Simulation summary

ωB97X-D3(BJ) predicts that the transition state for conversion of Co(CH2CHCH2)(CO)3 and HCOOH into Co(HCOO)(CO)3 and CH3CHCH2 by homogeneous vapor-phase protonolysis (singlet path) has an imaginary-mode wavenumber (magnitude) of 1361 cm⁻¹ and a net charge of the first reactant fragment from Hirshfeld population analysis of 0.18 e.
ωB97X-D3(BJ) gives the transition state of the gas-phase reaction RuCp2 + Si(OH)3(Si(OH)3) → Ru(Si(OH)3)Cp + Si(OH)3(cyclo[CHCHCHCHCH]) (singlet path, step 1 of 2; second reactant: a molecular model of an oxygen vacancy, which is an Si-Si bond; surface modeled: silica) an imaginary-mode wavenumber (magnitude) of 208 cm⁻¹, a Ru···Si separation in the additional bonding contact between the reactants of 2.84 angstrom, a Mayer bond order of the additional Ru–Si bond between the two reactants of 0.34 and a net charge of the first reactant fragment from Hirshfeld population analysis of 0.24 e.
ωB97X-D3(BJ) predicts that the transition state for HfI4 + Si(OH)2(OSiH3)2 → Hf(OSi(OH)(OSiH3)2)I3 + HI in the gas phase (singlet path; second reactant: a molecular model of a geminal silanol; surface modeled: silica) (remark: another of the model's groups binds in the highest saddle, which may lie too low) has an imaginary-mode wavenumber (magnitude) of 700 cm⁻¹, a Hf···O separation in the additional bonding contact between the reactants of 2.31 angstrom, a Mayer bond order of the additional Hf–O bond between the two reactants of 0.32 and a net charge of the first reactant fragment from Hirshfeld population analysis of 0.06 e.
ωB97X-D3(BJ) gives the gas-phase transition structure for abstraction by H from SiBr4, forming SiBr3 and HBr (doublet path) an imaginary-mode wavenumber (magnitude) of 492 cm⁻¹, a net charge of the first reactant fragment from Hirshfeld population analysis of -0.04 e and a net spin population on the first reactant fragment of 0.57.
ωB97X-D3(BJ) predicts that the transition state of the gas-phase silylation Ir(acac)(cod) + Si2H6 → Ir(SiH3)(cod) + SiH3OC(CH3)(CHC(CH3)(O)) (singlet path, step 2 of 2; acac: acetylacetonate, cod: 1,5-cyclooctadiene) has an imaginary-mode wavenumber (magnitude) of 96 cm⁻¹, an Ir···Si separation in the additional bonding contact between the reactants of 2.69 angstrom, a Mayer bond order of the additional Ir–Si bond between the two reactants of 0.45 and a net charge of the first reactant fragment from Hirshfeld population analysis of 0.14 e.
ωB97X-D3(BJ) predicts that the transition structure for formation of Ga(CH3)2Cl and Ti(CH3)Cl3 via gas-phase ligand exchange of Ga(CH3)3 with TiCl4 (singlet path, step 1 of 2) has an imaginary-mode wavenumber (magnitude) of 25 cm⁻¹, a Ga···Ti separation in the additional bonding contact between the reactants of 2.68 angstrom, a Mayer bond order of the additional Ga–Ti bond between the two reactants of 0.23, a C···Ti separation in the additional bonding contact between the reactants of 2.66 angstrom, a Mayer bond order of the additional C–Ti bond between the two reactants of 0.33 and a net charge of the first reactant fragment from Hirshfeld population analysis of 0.12 e.
ωB97X-D3(BJ) gives the transition state of the gas-phase silylation Rh(EtCp)(CO)2 + SiH4 → Rh(SiH3)(CO)2 + EtCpH (singlet path; EtCpH: 1-ethylcyclopentadiene) an imaginary-mode wavenumber (magnitude) of 986 cm⁻¹, a Rh···H separation in the additional bonding contact between the reactants of 1.71 angstrom, a Mayer bond order of the additional Rh–H bond between the two reactants of 0.42 and a net charge of the first reactant fragment from Hirshfeld population analysis of 0.08 e.
ωB97X-D3(BJ) predicts that the transition state of the gas-phase ligand exchange AlF3 + SiH2Cl2 → AlClF2 + SiH2ClF (singlet path) has an imaginary-mode wavenumber (magnitude) of 170 cm⁻¹ and a net charge of the first reactant fragment from Hirshfeld population analysis of -0.11 e.
ωB97X-D3(BJ) gives the transition state of the gas-phase oxidative addition Rh(acac) + H2O → RhH(acac)(OH) (singlet path; acac: acetylacetonate) an imaginary-mode wavenumber (magnitude) of 1063 cm⁻¹ and a net charge of the first reactant fragment from Hirshfeld population analysis of 0.19 e.
ωB97X-D3(BJ) gives the transition state of the gas-phase protolysis Mo(CH2CHCH2)Cp(CO)2 + N2H4 → Mo(CH2CHCH2)(NH2NH)(CO)2 + CpH (singlet path) an imaginary-mode wavenumber (magnitude) of 1310 cm⁻¹ and a net charge of the first reactant fragment from Hirshfeld population analysis of -0.18 e.
ωB97X-D3(BJ) predicts that the transition state of the gas-phase oxidative addition Ir(acac)(CO)2 + CH4 → IrH(acac)(CH3)(CO)2 (singlet path; acac: acetylacetonate) has an imaginary-mode wavenumber (magnitude) of 973 cm⁻¹ and a net charge of the first reactant fragment from Hirshfeld population analysis of -0.03 e.
ωB97X-D3(BJ) gives the transition state of the gas-phase oxidative addition CuCl + CH3CH2I → Cu(C2H5)ClI (triplet path) an imaginary-mode wavenumber (magnitude) of 283 cm⁻¹, a net charge of the first reactant fragment from Hirshfeld population analysis of -0.04 e and a net spin population on the first reactant fragment of 1.37.
ωB97X-D3(BJ) predicts that the transition state for conversion of SnCl4 and N2H4 into Sn(NH2NH)Cl3 and HCl by homogeneous vapor-phase protonolysis (singlet path) has an imaginary-mode wavenumber (magnitude) of 253 cm⁻¹ and a net charge of the first reactant fragment from Hirshfeld population analysis of -0.13 e.
ωB97X-D3(BJ) gives the transition structure for RhH(NH2)Cl3 formation from RhCl3 and NH3 by gas-phase oxidative addition (triplet path) an imaginary-mode wavenumber (magnitude) of 1162 cm⁻¹, a Cl···N separation in the additional bonding contact between the reactants of 4.14 angstrom, a Mayer bond order of the additional Cl–N bond between the two reactants of 0.13, a net charge of the first reactant fragment from Hirshfeld population analysis of -0.21 e and a net spin population on the first reactant fragment of 1.50.
ωB97X-D3(BJ) gives the transition structure for gas-phase silyl-group transfer between ZnCl2 and SiH2Cl2 to form Zn(SiHCl2)Cl and HCl (singlet path) an imaginary-mode wavenumber (magnitude) of 1126 cm⁻¹, a Zn···H separation in the additional bonding contact between the reactants of 1.75 angstrom, a Mayer bond order of the additional Zn–H bond between the two reactants of 0.21 and a net charge of the first reactant fragment from Hirshfeld population analysis of 0.01 e.
ωB97X-D3(BJ) gives the transition structure for gas-phase silyl-group transfer between SiH2I2 and Si2H6 to form SiH3SiHI2 and SiH4 (singlet path) an imaginary-mode wavenumber (magnitude) of 269 cm⁻¹, a Si···Si separation in the additional bonding interaction between the two reactants of 2.49 angstrom, a Mayer BO of the additional intermolecular Si-Si bond between the reactants of 0.51 and a net charge of the first reactant fragment from Hirshfeld population analysis of -0.12 e.
ωB97X-D3(BJ) predicts that the transition state of the gas-phase abstraction Ni(tmeda)Cl2 + H → Ni(CH3N(CH3)CH2CHN(CH3)CH3)Cl2 + H2 (doublet path; tmeda: tetramethylethylenediamine) (remark: spin-contaminated) has an imaginary-mode wavenumber (magnitude) of 952 cm⁻¹, a Ni···H separation in the additional bonding contact between the reactants of 1.77 angstrom, a Mayer bond order of the additional Ni–H bond between the two reactants of 0.22, a net charge of the first reactant fragment from Hirshfeld population analysis of -0.01 e and a net spin population on the first reactant fragment of 1.01.
ωB97X-D3(BJ) gives the first-order saddle point on the gas-phase potential energy surface for Si(OCH3)3(CH2CH2CH3) + Si(O)(OSiH3)3 → Si(OCH3)3(CH2CH2CH2) + Si(OH)(OSiH3)3 (doublet path; second reactant: a molecular model of a non-bridging oxygen, which is an Si-O radical; surface modeled: silica) an imaginary-mode wavenumber (magnitude) of 232 cm⁻¹, a net charge of the first reactant fragment from Hirshfeld population analysis of 0.15 e and a net spin population on the first reactant fragment of 0.26.
ωB97X-D3(BJ) gives the transition state of the gas-phase reaction Ru(C2H5)Cp(CO)2 + SiH(OSiH3)3 → RuHCp(CO)2 + Si(OSiH3)3(CH2CH3) (singlet path; second reactant: a molecular model of a hydride; surface modeled: silica) an imaginary-mode wavenumber (magnitude) of 87 cm⁻¹, a Ru···Si separation in the additional bonding contact between the reactants of 2.46 angstrom, a Mayer bond order of the additional Ru–Si bond between the two reactants of 0.60 and a net charge of the first reactant fragment from Hirshfeld population analysis of 0.13 e.
ωB97X-D3(BJ) predicts that the transition state of the gas-phase reaction Si(CH3)3(N(CH3)2) + SiF(OH)(OSiH3)2 → Si(CH3)3(OSiF(OSiH3)2) + HN(CH3)2 (singlet path; second reactant: a molecular model of a silanol beside a fluoride; surface modeled: silica) has an imaginary-mode wavenumber (magnitude) of 96 cm⁻¹ and a net charge of the first reactant fragment from Hirshfeld population analysis of 0.39 e.
ωB97X-D3(BJ) gives the transition state for conversion of Rh(CH2CHCH2)3 and HI into Rh(CH2CHCH2)2I and CH3CHCH2 by homogeneous vapor-phase protonolysis (singlet path) an imaginary-mode wavenumber (magnitude) of 1102 cm⁻¹, a Rh···H separation in the additional bonding contact between the reactants of 2.03 angstrom, a Mayer bond order of the additional Rh–H bond between the two reactants of 0.17 and a net charge of the first reactant fragment from Hirshfeld population analysis of 0.39 e.
ωB97X-D3(BJ) predicts that the transition state of the gas-phase reaction Hf(CH3O)(MeCp)2(CH3) + Si(NH2)4 → Hf(CH3O)(MeCp)2(NH2) + Si(CH3)(NH2)3 (singlet path; second reactant: a molecular model of an amino group; surface modeled: silicon nitride) (remark: another of the model's groups binds in the highest saddle, which may lie too low) has an imaginary-mode wavenumber (magnitude) of 184 cm⁻¹, a Hf···Si separation in the additional bonding contact between the reactants of 3.02 angstrom, a Mayer bond order of the additional Hf–Si bond between the two reactants of 0.16, a Hf···N separation in the additional bonding contact between the reactants of 2.62 angstrom, a Mayer bond order of the additional Hf–N bond between the two reactants of 0.33 and a net charge of the first reactant fragment from Hirshfeld population analysis of -0.16 e.
ωB97X-D3(BJ) gives the transition state of the gas-phase oxidative addition Ir(acac)(cod) + HI → IrH(acac)(cod)I (singlet path; acac: acetylacetonate, cod: 1,5-cyclooctadiene) an imaginary-mode wavenumber (magnitude) of 94 cm⁻¹ and a net charge of the first reactant fragment from Hirshfeld population analysis of 0.18 e.
ωB97X-D3(BJ) gives the transition state of the gas-phase oxygen transfer PtCl2(CO) + N2O → PtOCl2(CO) + N2 (singlet path) an imaginary-mode wavenumber (magnitude) of 987 cm⁻¹, a net charge of the first reactant fragment from Hirshfeld population analysis of -0.03 e and a magnitude of the net spin population on the first reactant's atoms of 0.17.